Computed values

formula; space group; system; theory; result
orthorhombic BaCu3O4; Cmmm; +1.5% uniaxial strain parallel to [001]; LDA; density of states within about 0.2 eV of the Fermi energy 0.401 states/eV per atom
trigonal LaIrSbO6; P312; -; TM; "density of states within about 0.2 eV of the Fermi energy 0.526 states/eV per atom; spin polarization ratio near the Fermi energy -92.92 %; maximum atom-resolved spin moment 0.641 μ_B"